{"formula": "BaSiN2", "sg": "Cmce", "xc": "DFT (r2SCAN)", "nearest-neighbour Si–N distance [angstrom]": 1.72, "nearest-neighbour Ba–N distance [angstrom]": 2.80}
{"formula": "LiZnCl₃", "sg": "Cmc2₁", "xc": "r²SCAN+rVV10", "nearest-neighbour Zn–Cl distance [angstrom]": 2.21, "nearest-neighbour Li–Cl distance [angstrom]": 2.45}